Computed values

crystal	symmetry	case	functional	remark	result
Sc$_{4}$As$_{3}$Se	Cmmm	-	MACE-MPA-0 (machine-learned potential)	without LO-TO splitting	highest-frequency Γ mode without LO–TO splitting 249 cm-1
ScAgO$_{2}$	P6$_{3}$/mmc	+1% (0001) biaxial strain, out-of-plane dimension fixed	r2SCAN	-	directionally averaged hole effective mass (harmonic mean) 1.839 m_0; strain energy 1.885 meV/atom; avg. in-plane stress (+ = tension) 2.765 GPa
Ba$_{3}$Zr$_{2}$PbO$_{9}$	P$\bar{3}$m1	-2.25% (0001) biaxial strain, out-of-plane dimension fixed	B1WC	-	calculated band gap 4.8 eV
InGa4Al2Sb7	R3m	-	PET-OMat-S (machine-learned potential)	-	second-order elastic constant C$_{44}$ 23.38 GPa; Poisson's ratio (Voigt–Reuss–Hill average) 0.248; Vickers hardness (empirical model) 3.962 GPa; polycrystalline longitudinal sound velocity 3.966 km s⁻¹; S-wave velocity of the polycrystalline material 2.296 km s⁻¹; Θ$_{D}$ (elastic) 241.6 K
Co$_{2}$NbSi$_{2}$	I4/mmm	at the lattice parameters of Co$_{2}$HfSi$_{2}$	PBEsol	-	lowest zone-center optical phonon frequency (negative if imaginary) 121.8 cm-1
Hg$_{3}$Zn$_{2}$Te$_{5}$	Imm2	-	Stillinger-Weber (force field)	-	VRH shear modulus G 16.25 GPa; VRH Young's modulus 43.62 GPa; Poisson's ratio (Voigt–Reuss–Hill average) 0.342; polycrystalline longitudinal sound velocity 3.060 km s⁻¹; S-wave velocity of the polycrystalline material 1.499 km s⁻¹; Θ$_{D}$ (elastic) 158.7 K
MgCdZnO3	P-3m1	-1% uniaxial strain along [0001]	r2SCAN+D4	-	strain energy 0.813 meV/atom; uniaxial stress (+ tensile, − compressive) -2.447 GPa
CsKIn$_{2}$Cl$_{6}$	R3	-	MS0	-	average electron effective mass 0.49 m_0